Computed values

Crystal, System, Theory, Remark, Result
"TiN(111) covered by a full O layer sitting where the next N layer would be, one-third H-terminated, with the O-MoF₅* formed by O-H* + MoF₆ → O-MoF₅* + HF", "reaction MoF5* + H2 → MoHF4* + HF, supercell area of 0.93 nm²", r2SCAN+rVV10, not checked against measurements, "barrier height measured from the adsorbed state 1.47 eV; E_TS − E(separated reactants) 1.37 eV; reaction energy to the adsorbed products, relative to the separated reactants 0.98 eV; net reaction energy with reactants and products at infinite separation 1.11 eV; energy required to desorb the gaseous product 0.14 eV"
clean copper (111) surface, "reaction C4H7O2* + H2 → nPrCOOH + H* at a full inhibitor layer of butanoic acid (bound by nPrCOOH → C4H7O2* + ½ H2; 6.1 per nm²), 1.48 nm² supercell, gas pressure 10 Pa", transition-state theory on rev-vdW-DF2//r2SCAN+rVV10, r2SCAN+rVV10 missed its lab check on layers' densities and losses, "log10 of the net rate per site in s⁻¹ at 150 °C, for this reaction in the absence of competing ones -4.5; log10 of the net rate per site in s⁻¹ at 250 °C, for this reaction in the absence of competing ones -3.1; log10 of the net rate per site in s⁻¹ at 350 °C, for this reaction in the absence of competing ones -2.2; log10 of the net rate per site in s⁻¹ at 450 °C, for this reaction in the absence of competing ones -1.5"
a-HfO₂ with a surface OH coverage of 6.7 per nm², "reaction O-H* + Hf(NO3)4 → O-Hf(NO3)3* + HNO3 at a full inhibitor layer of acetic acid (bound by AcOH + OH* → C2H3O2* + H2O; 6.7 per nm²), less one molecule per cell,, 1.19 nm² supercell, gas pressure 10 Pa", transition-state theory on r2SCAN+rVV10, "not checked against measurements; a surface atom is drawn up, over an unknown barrier; from a constrained structure, not a true saddle; one patch of a glass that a learned potential made; with estimated vibrations", "log10 of the net rate per site in s⁻¹ at 150 °C, for this reaction in the absence of competing ones -1.8; log10 of the net rate per site in s⁻¹ at 250 °C, for this reaction in the absence of competing ones -0.6; log10 of the net rate per site in s⁻¹ at 350 °C, for this reaction in the absence of competing ones -1.1"
clean tungsten (110) surface, "dimethylbis(methylcyclopentadienyl)hafnium adsorbed on a full inhibitor layer of bis(dimethylamino)dimethylsilane (bound by SiMe2(NMe2)2 → SiC4H12N* + C2H6N*; 1.3 per nm²), less one molecule per cell,, supercell area of 1.48 nm²", rev-vdW-DF2//r2SCAN+rVV10, "not checked against measurements; the inhibitors move aside, over an unknown barrier", "energy of molecular adsorption, with negative values meaning bound -1.51 eV"
α-cristobalite SiO₂(101) (Si-H coverage 4.9 nm⁻²), "methoxo(methyl)bis(methylcyclopentadienyl)hafnium adsorbed, supercell area of 1.63 nm²", r2SCAN+rVV10, -, nearest-neighbour distance from the molecule's H to surface O 2.36 angstrom; net molecular charge in the adsorbed state (Bader partitioning) -0.01 e
clean ruthenium (101̄0) surface, "tetrakis(dimethylamido)hafnium adsorbed, supercell area of 0.92 nm²", rev-vdW-DF2//r2SCAN+rVV10, this method missed its lab check on desorption; crowded by its periodic images; its electronic state is in doubt; r2SCAN+rVV10's magnetism here may be an artefact, "energy of molecular adsorption, with negative values meaning bound -4.11 eV"